DFT results

Within r²SCAN, alpha-magnesium pyrovanadate is found to have a one-dimensional r.m.s. amplitude of vibration of magnesium atoms at 298 K of 0.078 Å, a one-dimensional r.m.s. amplitude of vibration of vanadium atoms at 298 K of 0.066 Å and a one-dimensional r.m.s. amplitude of vibration of oxygen atoms at 298 K of 0.086 Å. Ag₂CdGeS₄ [Pna2₁] was studied in r²SCAN, where its Fröhlich polaron constant α of conduction electrons equals 0.459, its polaron binding energy for electrons equals 14 meV, its e⁻ polaron eff. mass equals 0.19 m₀, its Fröhlich polaron coupling constant for holes equals 1.19, its polaronic binding energy of a hole equals 37 meV and its m_pol (holes) equals 1.5 m₀. scacchite (manganese chloride) (300 K) was studied in r2SCAN+U+rVV10, where its median phonon MFP for thermal transport equals 15 nm, its median velocity of the phonons responsible for heat conduction equals 2.5 km/s and its thermal-conductivity-weighted median phonon lifetime equals 5.3 ps. trigonal magnesium antimonide was studied in HSE06 with spin–orbit coupling, where its undoped Seebeck coefficient at 300 K in the density-of-states scattering model equals 318 μV/K, its undoped Seebeck coefficient at 600 K in the density-of-states scattering model equals 134 μV/K and its undoped Seebeck coefficient at 900 K in the density-of-states scattering model equals 71 μV/K.